r2SCAN meta-GGA gives a neutral yttrium monovacancy (V(Y)) in trigonal Ir2Mg3Y3Zn in #157 (calculated in a cell of 27 atoms) a mean density of states in a window of roughly ±0.4 eV centred on EF of 0.592 states/eV per atom. HISS predicts that aluminum at the germanium position (Al(Ge)) (site 2 of 4) in orthorhombic CuGe4Zr2 in #63 (dopant: Al, 12.5%) has a mean density of states in a window of roughly ±0.4 eV centred on EF of 0.260 states/eV per atom. DFT (PBEsol) gives a neutral yttrium monovacancy (V(Y)) in trigonal CuMg3Pt2Y3 in #157 (calculated in a cell of 27 atoms) a mean density of states in a window of roughly ±0.4 eV centred on EF of 0.678 states/eV per atom. HSE06 hybrid DFT gives tetragonal Mo2Zr3 in #139 a mean density of states in a window of roughly ±0.4 eV centred on EF of 1.092 states/eV per atom. HSE06 hybrid DFT predicts that rhombohedral Cu6Pd in #166 has a mean density of states in a window of roughly ±0.4 eV centred on EF of 0.225 states/eV per atom. r2SCAN+rVV10 gives orthorhombic Au3Lu in #59 a mean density of states in a window of roughly ±0.4 eV centred on EF of 0.328 states/eV per atom. v2-sregTM gives tetragonal AgIn2MnS4 in #121 a mean density of states in a window of roughly ±0.4 eV centred on EF of 0.308 states/eV per atom, a spin polarization around the Fermi energy of -52.59 % and a maximum site-projected spin moment of 3.946 μ_B. r2SCAN+rVV10 gives a neutral germanium monovacancy (V(Ge)) in hexagonal Fe3Ge2Zr in #194 (calculated in a cell of 36 atoms) a mean density of states in a window of roughly ±0.4 eV centred on EF of 0.620 states/eV per atom, a spin polarization around the Fermi energy of -16.73 %, a net spin magnetisation per cell of 42.47 μ_B and a maximum site-projected spin moment of 2.933 μ_B. HSE06 hybrid DFT predicts that a neutral W-on-Ta antisite (site 2 of 2) in Ta2W3MoN6 in Cm (36-atom cell) has a mean density of states in a window of roughly ±0.4 eV centred on EF of 0.395 states/eV per atom. r2SCAN+D3(BJ)-ATM+SOC predicts that orthorhombic Ag2AuPt in #25 has a mean density of states in a window of roughly ±0.4 eV centred on EF of 0.375 states/eV per atom. rVV10 predicts that tetragonal AlCuPt2 in #123 has a mean density of states in a window of roughly ±0.4 eV centred on EF of 0.211 states/eV per atom. HSE06 hybrid DFT predicts that tetragonal Al2Mg6Sr in #123 has a mean density of states in a window of roughly ±0.4 eV centred on EF of 0.337 states/eV per atom. r2SCAN meta-GGA predicts that zinc at the cobalt position (Zn(Co)) (site 1 of 3) in monoclinic Co4IrRu2Ti in #12 (1 out of 16) (remark: doubtful: the cells may be in different spin or electronic states, so their differences needn't come from the stated change) has a mean density of states in a window of roughly ±0.4 eV centred on EF of 0.938 states/eV per atom and a net spin magnetisation per cell of 27.7 μ_B. HSE06 hybrid DFT gives Hf4PtPd in P4/mmm a mean density of states in a window of roughly ±0.4 eV centred on EF of 0.499 states/eV per atom, a G_VRH of 57.75 GPa, a VRH-averaged elastic modulus E of 153.2 GPa, an elastic stiffness c11 of 249.8 GPa, an elastic stiffness c12 of 91.57 GPa and an elastic stiffness c13 of 126.2 GPa. HSE06 hybrid DFT gives a neutral Fe vacancy (14-fold site) in Fe8Zn in I4/mmm (27-atom cell) a mean density of states in a window of roughly ±0.4 eV centred on EF of 0.391 states/eV per atom, a spin polarization around the Fermi energy of -43.67 %, a net spin magnetisation per cell of 64.02 μ_B and a maximum site-projected spin moment of 3.045 μ_B. DFT (PBEsol) predicts that oxygen at the carbon position (O(C)) (site 1 of 2) in rhombohedral C4Hf8N in #166 (1 out of 8) has a mean density of states in a window of roughly ±0.4 eV centred on EF of 0.352 states/eV per atom.